Calculated properties

Compound & Symmetry & System & Method & Remark & Result & experiment \\
\hline
hcp Mg & P63/mmc & at 4 GPa & MEAM (force field) & - & lowest Γ-point phonon frequency excluding acoustic modes (imaginary reported as negative) 150.3 cm^-1 & - \\
CaPbTi2O6 & P4/mmm & - & LDA (VWN) & - & calculated E$_g$ (direct) 1.953 eV & - \\
InAlB$_2$As$_4$ & R3m, rhombohedral & - & PET-MAD-S 1.6 (machine-learned potential) & - & lowest Γ-point phonon frequency excluding acoustic modes (imaginary reported as negative) 42.54 cm^-1 & - \\
Ca3SbN & Pm-3m & -1% uniaxial strain along [110] & PET-OMat-S (machine-learned potential) & - & strain energy 0.855 meV per atom; uniaxial stress σ (positive in tension) -1.199 GPa & - \\
GeTiCSn & Pmm2, orthorhombic & - & GGA-PBEsol & - & cell volume per atom 18.9 A^3/atom & - \\
RuRhNiAl3 & P4mm & - & GGA-PBEsol & doubtful: it includes the strain energy of another functional's geometry & enthalpy of formation -0.81 eV/atom & - \\
NiCu & Pm-3m, cubic & - & PET-OMat-S (machine-learned potential) & - & cell volume per atom 11.2 A^3/atom & - \\
B1 aluminum nitride & - & +1% isotropic strain within the (111) plane & GGA-PBEsol & - & cell length a 4.070 Å; ρ 4.039 g/cm3; mean nearest-neighbour (NN) spacing 2.035 Å; min. Al–1NN distance 2.035 Å; longest Al–neighbour distance in the first coordination sphere 2.035 Å; out-of-plane strain normal to (111) -0.159 % & unstrained AlN (P63mc): density 3.25 g/cm³ (ceramic); unstrained AlN (rock salt (B1), Fm-3m): a = 4.043 Å \\